First-principles data

Task: estimate the DFT-PBEsol result for the band of the O-H stretch of weakly hydrogen-bonded OH bonded to Si (the 3rd highest in wavenumber of 3 such; one mode per cell) at the reacting site after the step O-H* + HfI4 → O-HfI3* + HI on (101) surface of α-cristobalite SiO2 with 4.9 Q³ silanols/nm² (1.6 nm² cell) (remark: such values missed their lab check in r2SCAN+rVV10; the product may have lower forms).
Answer: harmonic vibrational frequency 3420 cm^-1